DFT results

rev-vdW-DF2 run on SiBr3Cl* on Si-terminated NbSi2(10-12) finished: Cl–Si bond length in the adsorbate = 2.04 Å, longest Si–Br bond in the adsorbed species = 2.22 Å
r2SCAN-D4//PBE0-D3(BJ) run on the gas-phase reaction BiH2(NHMe) → BiH + MeNH2 (remark: not checked against measurements; the products need a change of spin) finished: single-step barrier height in enthalpy at 298 K = 135.7 kJ mol⁻¹
CCSD(T) with measured sublimation enthalpies run on reaction Ru(C6H6)(tmm)(g) + 2 CH3OH(g) → Ru(s) + 5 C2H4(g) + 2 CO(g), tmm: trimethylenemethane finished: enthalpy of reaction at 298 K = 1.60 eV
rev-vdW-DF2 run on NH3 adsorption complex on O-terminated TiN(111), with the O overlayer continuing the N sublattice at 1 ML and one third of its atoms bonded to H, non-dissociative adsorption, θ = 1.08 nm⁻² (remark: not checked against measurements; an idealized termination) finished: E_ad (negative values indicate attraction to the surface) = -0.69 eV
PBEsol ΔSCF on r2SCAN+rVV10 geometries run on clean RuAl(110), W atom (bonded to 6 C, and to 2 Al of the surface) of intact adsorbed W(CO)6, adsorbed at a surface density of 1.00 × 10¹⁴ per cm² (remark: its lab check passed, but had no case like this; its calibration, in a metal, may not carry over; at best metastable, as a reacted form is lower; less sure for a transition metal in a compound) finished: W 4f7/2 core-electron binding energy (CEBE) from E_F on a scale anchored to one measured line = 31.16 eV
LAK + Boltzmann transport with a constant mean free path run on niobium palladium phosphide Nb5Pd4P4 in I4/m, r2SCAN-relaxed structure (remark: the same calculation in r2SCAN missed its lab check) finished: Hall carrier concentration n_H at 295 K (from the magnitude of the mean R_H) = 1.94 ×10²² cm⁻³, μ_Hall/ℓ (T = 295 K, MFP ℓ in nm) = 1.37 cm²/Vs
ωB97M-V/C-PCM//B3LYP-D4 run on the aqueous cleavage of the Si-N bond of Si(NH2)2-NH in the ring Si(NH2)2NH(SiH2NH)2 (a cluster model of silicon nitride) by water, 3 further explicit waters, in pure water, associative path (remark: this method missed its lab check; the change with temperature is unreliable; ωB97M-V's Si-N barriers are far below those from measured etch rates) finished: base-10 logarithm of the per-bond Eyring rate (s⁻¹) in neat water at 80 °C = -0.7, base-10 logarithm of the per-bond Eyring rate (s⁻¹) in neat water at 160 °C = 0.2
transition-state theory on r2SCAN+rVV10 run on amorphous WO3 slab with a surface OH density of 4.1 per nm², modeling the native oxide on tungsten, reaction O-H* + MoO2Cl2 → O-MoO2Cl* + HCl at a full inhibitor layer of acetic acid (bound by AcOH + OH* → C2H3O2* + H2O; 3.4 per nm²), less one molecule per cell,, 1.46 nm² supercell, gas pressure 10 Pa (remark: not checked against measurements; one patch of a glass that a learned potential made; with estimated vibrations) finished: Arrhenius E_a of the reaction from the adsorbed state at 400 °C = 0.83 eV, log₁₀ of the Arrhenius prefactor for the surface reaction starting from the adsorbed state, in s⁻¹, at 400 °C = 13.2, log10 k_fwd (k_fwd in s⁻¹, adsorbed reactant) at 400 °C = 7.0, log10 of the reverse rate constant in s⁻¹ at 400 °C = 11.1, log10 of the reactive sticking probability at 400 °C = -4.6
LAK on r2SCAN geometries run on a-In–Ga–Zn–O with cation ratio In:Ga:Zn = 4:2:3, Ga atom (bonded to 4 O; 2.44 Å from the defect) at an O vacancy holding one H (charge -1; as H on metal; the missing O was bonded to 2 In and 2 Ga; nearest metals In at 1.5 Å, Zn at 1.7 Å, In at 2.3 Å, Ga at 2.8 Å and Ga at 3.7 Å) (remark: such values missed their lab check; a learned potential made the glass; metals trap two of the electrons, and in HSE06 such forms are almost never as stable as charge +1) finished: ⁷¹Ga quadrupole coupling C_Q (eQV_zz/h) = 19.6 MHz
rev-vdW-DF2 run on Mo(C6H6)2/Mo(321) adsorption system finished: minimum Mo-Mo bond length between adsorbate and surface = 2.59 Å, shortest adsorbate-to-substrate C–Mo bond distance = 2.16 Å, longest Mo–C bond in the adsorbed species = 2.69 Å, longest C-C bond length in the adsorbate = 1.52 Å
HSE06 run on baddeleyite-type HfO2, O_i-O_i pair, spin-1/2 center with charge -1 and roughly C1 symmetry (remark: this charge is never the stable one) finished: summed spin population Σρ(Hf) = -0.04 electrons, summed spin population Σρ(O) = 1.04 electrons
LAK on r2SCAN geometries run on F-43m SiGe host with antimony incorporated at 3.7% of the germanium lattice positions (8.7×10²⁰ cm⁻³), ordered-alloy model without spin-orbit coupling, periodic arrangement of neutral dopant atoms, undoped bulk r2SCAN cell dimensions (remark: not checked against measurements) finished: Fermi energy E_F above the conduction-band minimum (CBM) = 0.252 eV
r2SCAN+rVV10 run on wurtzite GaN with Ca on 12.5% of the cation sites and Zr on 12.5% of the cation sites, stress-free, one quasi-random Ga36Ca6Zr6N48 cell finished: (Z*_11 + Z*_22)/2 of Ga, mean, with axis 3 along c = 2.71 e, average Born effective charge of Ga, ∥ c = 2.80 e, (Z*_11 + Z*_22)/2 of Zr, mean, with axis 3 along c = 3.78 e, average Born effective charge of Zr, ∥ c = 4.18 e, (Z*_11 + Z*_22)/2 of Ca, mean, with axis 3 along c = 2.16 e, average Born effective charge of Ca, ∥ c = 2.28 e
r2SCAN+rVV10//rev-vdW-DF2 run on reaction MoCl5(g) + Si2Cl6(g) + 11/2 H2(g) → MoSi2(s) + 11 HCl(g) (remark: this method missed its lab check, putting depositions too far uphill) finished: reaction energy (electronic) = 3.85 eV, Δ_rG at 200 °C, p_i = 1 bar for every gas = 1.44 eV, Δ_rG at 300 °C, p_i = 1 bar for every gas = 0.94 eV, Δ_rG at 400 °C, p_i = 1 bar for every gas = 0.45 eV
B3LYP-D4/C-PCM run on the first transition state in the aqueous cleavage of the Si-Ge bond of SiH2(OH)-Ge(GeH3)3 (a cluster model of SiGe) by F⁻, 3 further explicit waters, etchant at 1 mol/L, associative path; at this point: Si-F forms finished: distance between the central Si and the leaving Ge = 2.426 Å, magnitude of the imaginary frequency ν‡ = 142 cm-1, forming Si–F bond distance = 2.258 Å, angle θ between the incipient bond and the bond to the leaving group (LG) = 177 °
transition-state theory on r2SCAN+rVV10 run on clean (110) surface of tungsten, dicarbonyl(cyclopentadienyl)cobalt adsorbed, supercell area of 1.13 nm² (remark: the adsorbed molecule has a nearly broken bond) finished: Arrhenius activation energy E_a,des for desorption of the intact molecule, T = 250 °C = 5.23 eV, log10 of the prefactor of molecular desorption in s⁻¹ at 250 °C = 20.1, lg(k_des/s⁻¹), molecular desorption, T = 150 °C = -42.3, lg(k_des/s⁻¹), molecular desorption, T = 250 °C = -30.3, lg(k_des/s⁻¹), molecular desorption, T = 350 °C = -22.3, lg(k_des/s⁻¹), molecular desorption, T = 450 °C = -16.5
LAK on r2SCAN geometries run on InGaZnO4 in the amorphous state, In atom (bonded to 5 O; 3.88 Å from the defect) at an O vacancy (charge +2; the missing O was bonded to 2 Ga and 1 Zn; nearest metals Zn at 1.8 Å, Ga at 2.2 Å, Ga at 2.3 Å, Zn at 2.9 Å and Zn at 3.4 Å) (remark: such values missed their lab check, which had only other elements; a learned potential made the glass) finished: nuclear quadrupole interaction constant C_Q(¹¹⁵In) = -153 MHz
PBE0-D3(BJ) run on the gas-phase reaction Zn(OiPr)2 → Zn(OH)(OiPr) + propene (remark: not checked against measurements) finished: ΔH(298 K) of reaction = 66.4 kJ mol⁻¹, molar reaction entropy Δ_rS_m at 298 K and 1 bar = 191 J/(mol K)
r²SCAN run on Mg-doped wurtzite ZnO with Mg on 50% of cation sites, (0001) growth plane, +3% biaxial strain, one quasi-random Zn24Mg24O48 simulation cell, free of domain walls (remark: not checked against measurements) finished: elastic stiffness coefficient c11 (Voigt notation) = 194 GPa, elastic stiffness coefficient c12 (Voigt notation) = 105 GPa, elastic stiffness coefficient c13 (Voigt notation) = 104 GPa, elastic stiffness coefficient c33 (Voigt notation) = 93 GPa, elastic stiffness coefficient c44 (Voigt notation) = 59 GPa
a mean-field microkinetic model on r2SCAN+rVV10//rev-vdW-DF2 (worse than guessing on published processes) run on thermal ALD of Ir on Ir(111) using sequential pulses of CpIr(C2H4)2, CH3CH2I and H2, doses: 10 Pa for 2 s then 100 Pa for 10 s then 100 Pa for 10 s, with 5 s purges (remark: this model missed its lab check; the model has no sink for the precursor's carbon, so any that stays limits growth; no growth of Ir; that may be false, as this functional puts deposition too far uphill) finished: net Ir deposition per ALD cycle at 200 °C = 0.00 atoms/nm²
PBEsol on HSE06 geometries run on monoclinic O2Zr, C_O center, charge -1, spin 1/2, on the O site with 4 Zr at a mean 2.21 Å, about C1 symmetry, nucleus: Zr with 6 O at 2.07 to 2.32 Å and 1 C at 2.19 Å, 2.19 Å from the atom with the most spin (remark: this charge is never the stable one) finished: quadrupolar coupling constant of ⁹¹Zr = -26.0 MHz, integrated spin magnetization in the atom's Voronoi volume = 0.023 electrons
LC-ωPBE-D3(BJ)/SMD//B3LYP-D4 run on reaction of HCl with In(OH)2(H2O)–OIn(OH)2(H2O) (model compound for In2O3) that cleaves the In–O linkage in aqueous solution, 3 additional explicit water molecules, 1 M preassociated etchant, incoming ligand binds to the metal first (remark: this method missed its lab check; the metal has fewer neighbors than in many solids, so may react far more easily than its film; the metal may hold too few waters; ωB97M-V's barriers on metals are below measured ones; forms with a further bridge, which can be much lower, were left out) finished: Gibbs free energy barrier at 25 °C (largest rise from the reactants or any preceding minimum) = 31.2 kJ mol⁻¹, log10 k (Eyring, per bond, k in s⁻¹, 25 °C, 1 M preassociated etchant) = 7.3
r2SCAN on HSE06 geometries run on zinc blende CSi, B_C center, 3C polytype, charge +1, spin 1, about C3v symmetry, nucleus: Si with 3 C at 1.89 Å and 1 B at 1.93 Å, 1.93 Å from the atom with the most spin (remark: the ground state is unsure; the isotropic part lacks core polarization) finished: ²⁹Si isotropic hyperfine coupling constant = 19.2 MHz, axial component b of the ²⁹Si hyperfine tensor (A∥ = a + 2b) = 0.71 MHz
rev-vdW-DF2 with spin-orbit coupling run on parallel-stacked PtS2 (top)/GaS (bottom) bilayer in the AbbA BcA configuration, stacking written from the bottom layer up, anion sites capitalized, lattice mismatch fully accommodated by strain (remark: not checked against measurements) finished: valence-band maximum (VBM) energy referenced to the upper vacuum level, at a fraction 0.27 of the path from Γ to K = -6.198 eV, proportion of the valence-band-edge state localised in layer 1 from the bottom = 36 %, proportion of the valence-band-edge state localised in layer 2 from the bottom = 64 %, conduction band minimum (CBM) relative to the top-side vacuum level, at 0.46 of the way from Γ to M = -4.802 eV, share of the CBM partial charge density in layer 1 from the bottom = 4 %, share of the CBM partial charge density in layer 2 from the bottom = 96 %